First-principles data

anti-Ruddlesden–Popper Ca4As2O (I4/mmm, No. 139)
functional: r2SCANh
ΔHf: -2.0 eV per atom

ZnMn2N (Cmcm, No. 63), ISPIN = 1
functional: r²SCAN
ΔHf: 0.2 eV per atom

SnMg2SiN4 (I-42m, No. 121)
functional: r2SCAN+rVV10
ΔHf: -0.9 eV per atom

In3Se2S2 (C2/m)
functional: r²SCAN
ΔHf: -0.7 eV per atom

InMgSc (P63/mmc, No. 194)
functional: r²SCAN
ΔHf: -0.4 eV per atom

Hf3Ba4O10 (I4/mmm, No. 139)
functional: r²SCAN
ΔHf: -3.6 eV per atom

FeCa2N2 (C2/m, No. 12)
functional: r²SCAN
ΔHf: -0.9 eV per atom

LuAsP4 (P21/m, No. 11)
functional: r2SCAN+rVV10
ΔHf: -0.6 eV per atom

In2O3 (Ima2, No. 46)
functional: HSE06
ΔHf: -1.5 eV per atom
experimental value: In2O3 (cubic, Ia-3): formation enthalpy = -925.79 kJ/mol (298.15 K)

BaCuSF (P4/nmm)
functional: r²SCAN
ΔHf: -2.3 eV per atom

AgLi2F6 (P42/mnm, No. 136)
functional: HSE06
ΔHf: -1.8 eV per atom

Ba4OCl6 (P63mc, No. 186)
functional: r²SCAN
ΔHf: -3.0 eV per atom

ZrSiO4 (I41/amd, No. 141)
functional: r²SCAN
ΔHf: -3.4 eV per atom
experimental value: formation enthalpy = -2035.5 kJ/mol (zircon, 298 K, drop solution calorimetry)

AlTa4C3 (P63/mmc, No. 194)
functional: PBEsol
ΔHf: -0.7 eV per atom

Zr2V2C3 (C2/m)
functional: r²SCAN
ΔHf: -0.8 eV per atom

Ti3SiN (Cmcm, No. 63)
functional: r²SCAN
ΔHf: -1.3 eV per atom